DFT results

When Tm2LaRb3S6 (C2/m, monoclinic) is calculated with r2SCAN+rVV10 shifted to the HSE06 gap (remark: 4f levels left out), the photon energy at which the direct absorption coefficient reaches 1 μm⁻¹ is 3.79 eV, the theoretical offset of the absorption onset above the band gap is 0.47 eV, the photon energy at which the direct absorption coefficient reaches 10 μm⁻¹ is 3.94 eV, the α_dir(589 nm) is 0.00 per μm and the ideal solar cell efficiency for a 0.5 μm thick absorber with direct absorption only is 0.3 %. We ran r2SCAN meta-GGA on Eu2O5C (Cmcm, orthorhombic) and found that its effective mass of holes in the c direction is 2.8 mₑ, its effective mass of holes in the b direction is 5.4 mₑ and its hole eff. mass (a direction) is 6.5 mₑ. When BaZn2B2O6 (P212121, orthorhombic) is calculated with r2SCAN meta-GGA, the bulk modulus K is 77 GPa. When Zn2AuZr (Cmcm, orthorhombic) is calculated with r2SCAN meta-GGA, the E_form is -0.4 eV/atom. We ran HSE06 hybrid DFT on C20H11ClN2O2 (P-1, triclinic) and found that its theoretical energy gap is 3.5 eV. We ran r2SCAN meta-GGA on Ca4MgZn5 (P4/mmm) and found that its resistivity–mean free path product along the worst axis is 11.4 ×10⁻¹⁶ Ω m². When CeSr2N2Cl2 (I4/mmm, tetragonal) is calculated with r2SCAN meta-GGA, the electron effective mass in the ab plane is 16 mₑ. When Pb3CdCa5 (P63/mcm, hexagonal) is calculated with r2SCAN meta-GGA, the absorptive part of the interband relative permittivity at 3 eV is 8.4 and the absorptive part of the interband relative permittivity at 5 eV is 5.0. When NpRb2CsF6 (C2/m, monoclinic) is calculated with r2SCAN meta-GGA, the net spin moment is 0.4 Bohr magnetons per atom. When Ti5Te8 (C2/m) is calculated with r2SCAN+rVV10, the E_form is -0.9 eV/atom. We ran r2SCAN meta-GGA on NpTh3N6 (R-3, rhombohedral) and found that its electron density-of-states effective mass is 7.4 mₑ, its effective conduction band density of states (300 K) is 5e+20 cm^-3, its ΔE to next CB (same spin) is 0.00 eV, its separation between the spin-up and spin-down conduction band minima is 0.03 eV, its m*_DOS,h is 20 mₑ and its effective density of states in the valence band at room temperature is 2.3e+21 cm^-3. When HgNa2F4 (I41/amd, tetragonal) is calculated with r2SCAN meta-GGA, the V_zz(Na) is 0.76 ×10²¹ V/m², the EFG asymmetry (Na) is 0.80, the Na NQCC (absolute value) is 1.92 MHz, the frequency of the uppermost Na NQR line is 1.06 MHz, the V_zz(F) is 6.42 ×10²¹ V/m² and the EFG asymmetry (F) is 0.28. When parageorgbokiite (Cu5O8Se2Cl2) is calculated with r2SCAN meta-GGA, the valence-band separation E_v1 − E_v2 within the VBM spin channel is 0.08 eV. We ran r2SCAN+rVV10 on AuAg5Te6 (P-1, triclinic) and found that its DOS at E_F with SOC is 0.34 per eV per atom. We ran r2SCAN meta-GGA on AlAgGeO4 (I-4, tetragonal) and found that its elastic stiffness C11 is 116 GPa, its elastic stiffness C12 is 56.9 GPa, its elastic stiffness C13 is 66.7 GPa, its elastic stiffness C33 is 94.9 GPa, its elastic stiffness C44 is 30.1 GPa and its elastic stiffness C66 is 30.6 GPa. When Rb3Bi2PuTe6 (C2/m) is calculated with r2SCAN+rVV10, the electron mass 9° off the a-axis is 14 mₑ and the electron m* (∥ b) is 31 mₑ. When Ga5Ba5Sb (P-6m2, hexagonal) is calculated with r2SCAN meta-GGA, the cell volume per atom is 31 Å3/atom. When Cu2ZnAsS4 (I-42m) is calculated with r2SCAN meta-GGA, the elastic stiffness C11 is 99.1 GPa, the elastic stiffness C12 is 64.2 GPa, the elastic stiffness C13 is 65.5 GPa, the elastic stiffness C33 is 96.0 GPa, the elastic stiffness C44 is 13.4 GPa and the elastic stiffness C66 is 18.8 GPa. When PtDySi (Pnma, orthorhombic) is calculated with r2SCAN meta-GGA, the Bader volume averaged over Dy sites is 15.4 Å³, the Bader volume averaged over Pt sites is 24.4 Å³ and the Bader volume averaged over Si sites is 15.7 Å³. We ran r2SCAN meta-GGA on Al7Au2Ba3 (R-3m, rhombohedral) and found that its DOS at the Fermi level is 0.46 per eV per atom. When CrBi2Na3Se6 (C2/m, monoclinic) is calculated with r2SCAN+rVV10, the effective density of states in the valence band at room temperature is 5.9e+19 cm^-3, the valence-band separation E_v1 − E_v2 within the VBM spin channel is 0.16 eV and the depth of the opposite-spin valence-band top below the VBM is 0.02 eV. We ran r2SCAN meta-GGA on CdReLaH6 (F-43m, cubic) and found that its distance between the nearest rhenium and hydrogen atoms is 1.76 Å, its distance between the nearest cadmium and hydrogen atoms is 2.57 Å and its distance between the nearest lanthanum and hydrogen atoms is 2.57 Å. When Ni15Fe4Ti (P4/mmm, tetragonal) is calculated with r2SCAN meta-GGA, the occupation n_3d per Ti atom is 3.0, the Ti 3d-band center vs. E_F (occupied states) is -2.91 eV, the occupation n_3d per Fe atom is 6.6, the Fe 3d-band center vs. E_F (occupied states) is -3.86 eV, the occupation n_3d per Ni atom is 8.8 and the Ni 3d-band center vs. E_F (occupied states) is -2.45 eV. We ran r2SCAN meta-GGA on In2AgBa (Cmcm, orthorhombic) and found that its resistivity–mean free path product along the worst axis is 26.1 ×10⁻¹⁶ Ω m².